| crystal | system | theory | remark | result |
|---|---|---|---|---|
| amorphous Si3N4 with NH2 and NH surface densities of 4.3 and 4.3 nm⁻² | etch step (*N)2(*NH)Si(NH2) + HF(g) + H2O(g) → (*N)2SiF(NH2)···*NH2 + H2O(g) (HF adding across the Si-N back bond (to *NH), with H2O as the proton's relay), at the Si that starts bonded to N at 1.71, N at 1.71, N at 1.81 and N at 1.85 Å, 1.16 nm² cell | HSE06-D3(BJ)//r²SCAN+rVV10 | not checked against measurements; one patch of a glass that a learned potential made; one site of one small amorphous model; the surface is metastable, as it has a lower form | co-adsorption energy of the two reactant molecules (negative if bound) -1.69 eV |
| Ge(110) with a monolayer of H (one on each outermost Ge atom) | etch step (*Ge)(*GeH)Ge(OH)2 + H2O(g) + H2O(g) → (*Ge)Ge(OH)3 + *GeH2 + H2O(g) (H2O breaking the Ge-Ge chain bond, with a second H2O as the proton's relay; once the site has reacted with 1 H2O), 1.36 nm² cell | rev-vdW-DF2//r²SCAN+rVV10 | not checked against measurements | co-adsorption energy of the two reactant molecules (negative if bound) -0.96 eV; net energy change from isolated reactants to isolated products 0.58 eV; reaction energy ΔE at the most favourable site found (isolated reactants to isolated products) 0.53 eV; final-state energy relative to the separated reactants (products still adsorbed) 0.27 eV; desorption energy E_des of the volatile product 0.31 eV |
| α-cristobalite SiO2(101) with 4.9 single silanols per nm² | reaction O-H* + Si2Cl6 + H2O → O-Si(SiCl3)Cl2* + HCl + H2O (first ligand exchange; SiCl3 = trichlorosilyl), 1.63 nm² cell | r²SCAN+rVV10 | not checked against measurements | co-adsorption energy of both molecules before reaction, negative if bound -1.42 eV; net energy change from isolated reactants to isolated products -0.55 eV; ΔE_rxn (separated reactants → separated products, best site found) -0.64 eV; energy change on going from infinitely separated reactants to surface-bound products, before any desorb -1.57 eV; desorption energy of both products into the gas phase 1.02 eV |
| (NH2 + H)/AlN(10-10) (1 NH2 per top Al site, 1 H per top N site) | etch step *Al + *NH + HF(g) + NH3(g) → *Al-F + *NH-H + NH3(g) (HF splitting its H-F bond over Al and NH, with NH3 as the proton's relay), 0.93 nm² cell | r²SCAN+rVV10 | not checked against measurements | co-adsorption energy of the two reactant molecules (negative if bound) -1.23 eV |
| (0001) surface of GaN with an Cl : top-Ga ratio of 3 : 4 | etch step *GaCl + *N + HF(g) + H2O(g) → *GaCl-F + *N-H + H2O(g), where F is shared with Ga and Ga (HF splitting its H-F bond over GaCl and N, with H2O as the proton's relay), at a site where one N atom starts bonded to Ga at 1.93, Ga at 1.94, Ga at 1.95, Ga at 1.98 Å, 1.05 nm² cell | HSE06-D3(BJ)//r²SCAN+rVV10 | not checked against measurements; other bonds change too; the polar slab has an unscreened field | co-adsorption energy of both molecules before reaction (negative if bound) -1.24 eV |
| amorphous Si2N2O with NH2, OH and NH surface densities of 1.7, 3.4 and 3.4 nm⁻², respectively | etch step (*NH)2(*O)SiF + HF(g) + HF(g) → (*NH)(*O)SiF2 + *NH2 + HF(g) (HF breaking the Si-N back bond, with a second HF as the proton's relay), at the Si that starts bonded to F at 1.59, O at 1.64, N at 1.69 and N at 1.71 Å, whose 1.71 Å bond breaks, 1.18 nm² cell | HSE06-D3(BJ)//r²SCAN+rVV10 | not checked against measurements; a proton is already shared or passed in the adsorbed state; one patch of a glass that a learned potential made; one site of one small amorphous model; the surface is metastable, as it has a lower form | co-adsorption energy of the two reactant molecules (negative if bound) -1.59 eV |
| (100)-oriented Si0.5Ge0.5 with a 2×1 surface whose dimer atoms each carry one H | etch step (*Ge)(*Si)GeF2 + HF(g) + H2O(g) → (*Ge)GeF3 + *SiH + H2O(g) (HF breaking the Ge-Si back bond, with H2O as the proton's relay; once the site has reacted with 1 HF), at the Ge that starts bonded to F at 1.75, F at 1.77, Si at 2.39 and Ge at 2.43 Å, whose 2.39 Å bond breaks, 1.22 nm² cell | rev-vdW-DF2//r²SCAN+rVV10 | not checked against measurements; one random arrangement of the alloy | co-adsorption energy of the two reactant molecules (negative if bound) -0.96 eV; net energy change from isolated reactants to isolated products -0.22 eV; final-state energy relative to the separated reactants (products still adsorbed) -0.43 eV; desorption energy E_des of the volatile product 0.21 eV |
| Si(111) with a monolayer of H (one on each outermost Si atom) | etch step (*Si)GeCl3 + HF(g) + H2O(g) → *SiH + GeCl3F(g) + H2O(g) (HF breaking the last Ge-Si back bond, with H2O as the proton's relay), 1.15 nm² cell | HSE06-D3(BJ)//r²SCAN+rVV10 with a ωB97M-V cluster correction | not checked against measurements | co-adsorption energy of the two reactant molecules (negative if bound) -0.74 eV; net energy change from isolated reactants to isolated products 0.41 eV; final-state energy relative to the separated reactants (products still adsorbed) -0.14 eV; E(both gaseous products desorbed) − E(both adsorbed) 0.55 eV |
| hydroxylated α-Al2O3(0001), with 15.3 bridging OH per nm² | etch step *Al + *OH + HF(g) + H2O(g) → *Al-F + H2O(g) + H2O(g) (HF turning OH into H2O, with H2O as the proton's relay), 1.37 nm² cell | HSE06-D3(BJ)//r²SCAN+rVV10 | not checked against measurements | co-adsorption energy of both molecules before reaction (negative if bound) -1.30 eV; ΔE_rxn (separated reactants → separated products, most favourable site found) -0.66 eV |